crystal & system & method & remark & binding energy E$_b$ of the carbon 1s level with respect to the vacuum level of the surface without adsorbates (calibrated to one measured line) [eV] \\
\hline
dehydrated amorphous SiO$_2$ with strained, exposed Si sites and 1.4 free OH/nm² & C atom (in C3H9Si; bonded to 3 H and Si; one of 3 alike) of the adsorbed product of the step O-H* + SiMe3(NMe2) → O-SiMe3* + HNMe2, coverage = 0.69/nm2 & HSE06 ΔSCF on r2SCAN+rVV10 geometries & its lab check passed, but had no case like this; one small patch, and a learned potential made the glass; the surface is metastable, as it has a lower form; the product may have lower forms & 289.64 \\